According to HSE06+D3, rhombohedral NbOTe$_{2}$Y in #166 has a density of 7.26 g/cm3 and an energy above the convex hull of competing phases of 125 meV/atom.

According to r²SCAN+U, triclinic ZnMo$_{2}$F$_{8}$ (zinc molybdenum fluoride) in #2 has a density of 4.33 g/cm3 and an energy above the convex hull of competing phases of 65 meV/atom.

At the r²SCAN+rVV10 level, orthorhombic Bi$_{14}$O$_{26}$Te$_{7}$ in #42 shows a density of 8.56 g/cm3, an energy above the convex hull of competing phases of 8 meV/atom and a cohesive energy E$_{c}$ of 3.93 eV atom⁻¹.

According to r²SCAN+U, tetragonal CsCu$_{2}$VO$_{4}$ (cesium copper vanadium oxide) in #122 has a density of 4.04 g/cm3 and an energy above the convex hull of competing phases of 103 meV/atom.

At the r2SCAN level, hexagonal Zr$_{2}$BeP$_{2}$ (zirconium beryllium phosphide) in #194 shows a density of 5.40 g/cm3, an energy above the convex hull of competing phases of 110 meV/atom, a cohesive energy E$_{c}$ of 5.53 eV atom⁻¹ and a density of states at the Fermi energy of 0.24 per eV per atom.

At the r2SCAN level, tetragonal C$_{39}$Si$_{41}$ in #81 shows a density of 3.19 g/cm3, an energy above the convex hull of competing phases of 44 meV/atom and a cohesive energy E$_{c}$ of 6.35 eV atom⁻¹.

At the r2SCAN level, monoclinic Cs$_{2}$K$_{5}$GaAs$_{2}$ (cesium potassium gallium arsenide) in #12 shows a density of 1.96 g/cm3, an energy above the convex hull of competing phases of 59 meV/atom and a cohesive energy E$_{c}$ of 1.77 eV atom⁻¹.

At the r2SCAN level, tetragonal Ti$_{2}$NbO$_{6}$ (titanium niobium oxide) in #141 shows a density of 4.37 g/cm3, an energy above the convex hull of competing phases of 19 meV/atom, a cohesive energy E$_{c}$ of 6.78 eV atom⁻¹ and a density of states at the Fermi energy of 0.29 per eV per atom.

According to r2SCAN, orthorhombic As$_{2}$Ge$_{2}$S$_{7}$ in #32 has a density of 2.27 g/cm3 and a cohesive energy E$_{c}$ of 3.39 eV atom⁻¹.

According to r2SCAN, monoclinic Mn-Cu compound MnCu$_{7}$ in #12 has a density of 8.76 g/cm3, an energy above the convex hull of competing phases of 12 meV/atom, a cohesive energy E$_{c}$ of 3.82 eV atom⁻¹ and a density of states at the Fermi energy of 0.34 per eV per atom.

At the r2SCAN level, CaRh3CuZn in P-6m2 shows a density of 8.05 g/cm3, an energy above the convex hull of competing phases of 116 meV/atom, a cohesive energy E$_{c}$ of 4.22 eV atom⁻¹ and a density of states at the Fermi energy of 0.76 per eV per atom.

At the r2SCAN level, tetragonal Ti$_{4}$Re$_{4}$H (titanium rhenium hydride) in #123 shows a density of 12.71 g/cm3, an energy above the convex hull of competing phases of 87 meV/atom, a cohesive energy E$_{c}$ of 6.09 eV atom⁻¹ and a density of states at the Fermi energy of 0.52 per eV per atom.

At the r²SCAN+rVV10 level, GaAlSb2 in P-4m2 shows a density of 4.90 g/cm3, an energy above the convex hull of competing phases of 4 meV/atom and a cohesive energy E$_{c}$ of 3.31 eV atom⁻¹.

At the r²SCAN+rVV10 level, tetragonal As$_{2}$Be$_{3}$Po$_{2}$Si in #115 shows a density of 5.98 g/cm3, an energy above the convex hull of competing phases of 37 meV/atom and a cohesive energy E$_{c}$ of 3.60 eV atom⁻¹.

According to r²SCAN+rVV10, orthorhombic RhO$_{2}$ (rhodium oxide) in #60 has a density of 7.33 g/cm3, an energy above the convex hull of competing phases of 43 meV/atom, a cohesive energy E$_{c}$ of 4.80 eV atom⁻¹ and a density of states at the Fermi energy of 0.20 per eV per atom. In the lab, RhO2 (P42/mnm) shows a density of 7.19 g/cm³.

According to PBEsol, rhombohedral Co-Be-Ga compound CoBe$_{8}$Ga in #160 has a density of 3.88 g/cm3, an energy above the convex hull of competing phases of 80 meV/atom and a density of states at the Fermi energy of 0.19 per eV per atom.